formula  space group  system  method  remark  result
trigonal Al3PAs2  #164  -  PBEsol  -  lowest optical phonon at the zone centre (negative if imaginary) 97.42 cm⁻¹
orthorhombic carbon disulfide  #62  at 0.5 GPa  MACE-MPA-0+D3(BJ) (machine-learned potential)  doubtful: it relaxed to a cell whose proportions differ from the given one's by over 8%  lowest optical phonon at the zone centre (negative if imaginary) 43.85 cm⁻¹
C2H6Zn  P21/c  at 8 GPa  rVV10  -  lowest optical phonon at the zone centre (negative if imaginary) 80.99 cm⁻¹
SrCuBi  P-6m2  -  PBEsol  -  lowest optical phonon at the zone centre (negative if imaginary) 60.27 cm⁻¹
tetragonal TaRhNi2  #123  -  HSE06  -  lowest optical phonon at the zone centre (negative if imaginary) 110.7 cm⁻¹
TaCr2Co5  Cmmm  -  PBEsol  -  lowest optical phonon at the zone centre (negative if imaginary) 133.3 cm⁻¹
rhombohedral NaBrF6  #166  -  PET-MAD-S 1.6 (machine-learned potential)  -  lowest optical phonon at the zone centre (negative if imaginary) -123.7 cm⁻¹
orthorhombic Ga2BN3  #44  at 5 GPa  r2SCAN  -  lowest optical phonon at the zone centre (negative if imaginary) 184.4 cm⁻¹
rhombohedral Cu3NbSe3Te  #160  -  PBEsol  -  lowest optical phonon at the zone centre (negative if imaginary) 72.19 cm⁻¹; onset of strong absorption (10 per μm) 1.936 eV; reflectance at 589 nm 42.02 %; refractive index at 589 nm 4.453; extinction coefficient at 589 nm 0.993; refractive index at 193 nm 1.847
tetragonal TiFe2Ga  #123  -  rVV10  -  lowest optical phonon at the zone centre (negative if imaginary) 166.1 cm⁻¹
tetragonal CdZrN2  #141  -  BEEF-vdW  -  lowest optical phonon at the zone centre (negative if imaginary) -114.7 cm⁻¹
CaAu5Ge2  Immm  -  PBEsol  -  lowest optical phonon at the zone centre (negative if imaginary) 11.01 cm⁻¹
tetragonal Sb8O8Te3S  #123  -  MACE-MPA-0 (machine-learned potential)  -  lowest optical phonon at the zone centre (negative if imaginary) -98.29 cm⁻¹
trigonal Pd3V2S8  #164  -  PET-OMat-S+D3(BJ) (machine-learned potential)  -  lowest optical phonon at the zone centre (negative if imaginary) 55.49 cm⁻¹
InSbSeTe2  R3m  -  PET-OMAD-S+D3(BJ) (machine-learned potential)  -  lowest optical phonon at the zone centre (negative if imaginary) 50.76 cm⁻¹
Sr2Pt3LiAs4  P-4m2  -  PET-OMAD-S (machine-learned potential)  -  lowest optical phonon at the zone centre (negative if imaginary) 50.29 cm⁻¹
orthorhombic NbCr5Mo6  #71  -  PET-OMat-S (machine-learned potential)  -  lowest optical phonon at the zone centre (negative if imaginary) 135.8 cm⁻¹
BaVSbO6  P312  -  PET-OMAD-S (machine-learned potential)  -  lowest optical phonon at the zone centre (negative if imaginary) 63.28 cm⁻¹
Si2H2Cl4  P21/c  at 3 GPa  SevenNet-0+D3(BJ) (machine-learned potential)  -  lowest optical phonon at the zone centre (negative if imaginary) 38.91 cm⁻¹
monoclinic Ca2ZnO2I2  #12  -  PBEsol  -  lowest optical phonon at the zone centre (negative if imaginary) 55.24 cm⁻¹; onset of strong absorption (10 per μm) 4.075 eV; reflectance at 589 nm 16.73 %; refractive index at 589 nm 2.384; extinction coefficient at 589 nm 0.000; refractive index at 193 nm 2.226
TaFeRh6  P4/mmm  -  SevenNet-l3i5 (machine-learned potential)  -  lowest optical phonon at the zone centre (negative if imaginary) 68.80 cm⁻¹
orthorhombic La2AlSi2  #71  -  MACE-MPA-0 (machine-learned potential)  -  lowest optical phonon at the zone centre (negative if imaginary) 94.44 cm⁻¹
monoclinic Sc3Cu2Si4  #12  -  SevenNet-l3i5 (machine-learned potential)  -  lowest optical phonon at the zone centre (negative if imaginary) 78.17 cm⁻¹
H6FeO3F3  R3m  -  PET-OMat-S (machine-learned potential)  not the ground state; doubtful: it relaxed to a cell whose proportions differ from the given one's by over 8%  lowest optical phonon at the zone centre (negative if imaginary) 71.78 cm⁻¹